Calculated properties

the study of a defect (r2SCAN, against HSE06's band edges, with one trapped carrier's self-interaction removed) predicts that Pb on the Bi site (Pb_Bi) in Bi₃Al₅O₁₂ [Ia3̄d] has a formation energy of the defect with the Fermi level at mid-gap, under growth conditions that favour it of -0.06 eV and an E_form (lowest-energy defect site, midgap EF, growth conditions favouring the defect) of -0.06 eV.